First-principles data

| Crystal | Symmetry | System | Theory | Remark | Result |
|---|---|---|---|---|---|
| Sn6SiO8 | F-43m | at 2.5 GPa | DFT-HSE06 | - | lowest zone-centre optic mode frequency (negative when imaginary) -80.92 cm-1 |
| Ga2Te5 | Cmc21, orthorhombic | - | r2SCAN+D3(BJ) | - | average volume per atom 32 A^3/atom |
| RbBrF6 | R-3m, rhombohedral | ε_biax = +3% in the (10-10) plane | DFT-HSE06 | - | c-axis lattice parameter 8.041 angstrom; mass density 3.162 g/cc; mean NN distance 1.999 angstrom; shortest F–neighbor distance in the first coordination shell 1.860 angstrom; first-shell F bond distance (max.) 1.863 angstrom; strain along the (10-10) plane normal -1.704 % |
| Ti3Ag | Pm-3n, cubic | ε_biax = -3% in the (001) plane | PET-OMat-S (machine-learned potential) | - | strain energy 24.10 meV/atom; average of the two in-plane principal stresses (tension taken as positive) -7.690 GPa |
| ordered Na0.5Li0.5O | P-6m2, hexagonal | - | DFT-HSE06 | - | computed E_gap 3.9 eV |
| Co4HfZrSi4 | Cmmm, orthorhombic | - | MACE-MPA-0 (machine-learned potential) | - | compression modulus 189 GPa |
| ZnN6 | C2, monoclinic | ε_biax = -2.4% in the (001) plane | DFT-PBEsol | - | lowest zone-centre optic mode frequency (negative when imaginary) 42.89 cm-1; mean electronic dielectric constant ε∞ 3.161; zero-frequency electronic refractive index (directional average) 1.778 |
| VFeCoGa | F-43m, cubic | - | N12 | - | magnetic moment 0.2 μB per atom |
| B2 VRu | Pm-3m | - | GW (G0W0 from PBEsol) | - | electronic DOS in a window of about ±0.2 eV centered on the Fermi energy 1.681 states/eV per atom; ⟨vF⟩ 2.650 10⁵ m/s |
| tetragonal YC2 | I4/mmm | +2% biaxial strain in the (001) plane, other dimensions held | PET-OMat-S (machine-learned potential) | without LO-TO splitting | highest-frequency Γ mode without LO–TO splitting 1640 cm-1 |
| Pt | - | - | DFT (LDA) | - | electronic DOS in a window of about ±0.4 eV centered on the Fermi energy 1.473 states/eV per atom |
| NaBO2 | C2/c, monoclinic | - | HSE06+D3 | - | lowest zone-centre optic mode frequency (negative when imaginary) 71.72 cm-1 |
| Ni5Ag3 | Cmmm, orthorhombic | - | DFT-PBEsol | - | aggregate compressional wave velocity VP 5.065 km s⁻¹; transverse acoustic velocity vT in polycrystalline form 2.502 km s⁻¹; Debye temperature from elastic constants 358.3 K |
| CaTl2I4 | C2/m | at 3 GPa | DFT-r2SCAN | without LO-TO splitting | highest-frequency Γ mode without LO–TO splitting 202 cm-1 |
| delafossite PtCoO2 | - | ε_biax = +3% in the (10-10) plane | r2SCAN+SOC | - | average volume per atom 11 A^3/atom |
| Zr3In | P63/mmc, hexagonal | at the lattice parameters of Ti3In | DFT-HSE06 | - | electronic DOS in a window of about ±0.2 eV centered on the Fermi energy 0.519 states/eV per atom |